{"compound": "SiOCH, modeled as methylated amorphous SiO₂ with 2.8 Si-CH₃ and 1.4 OH per nm²", "system": "NH3 adsorbed on a full inhibitor layer of bis(dimethylamino)dimethylsilane (bound by SiMe2(NMe2)2 + H* → SiC4H12N* + C2H7N; 0.7 per nm²), 1.45 nm² cell", "method": "ωB97M-V//r2SCAN+rVV10", "remark": "r2SCAN+rVV10 missed its lab check on layers' densities and losses; one patch of a glass that a learned potential made; the slab may have a lower form", "adsorption energy of the intact molecule, negative when bound [eV]": -0.36}
{"compound": "aqueous cleavage of the Si-N bond of Si(SiH3)(NH2)2-NHSiH3 (a cluster model of silicon-rich nitride) by acid hydrolysis with H3O⁺", "system": "3 further explicit waters, etchant at 1 mol/L, associative path", "method": "ωB97M-V/SMD//B3LYP-D4", "remark": "this method missed its lab check; in ωB97M-V/SMD it lies below a neighboring minimum, so is no barrier from that side", "G(TS2) − G(separated reactants) for H transfer at 25 °C [kJ/mol]": -6.3, "TS3 free energy referenced to the free reactants (H transfer, 25 °C) [kJ/mol]": 5.5}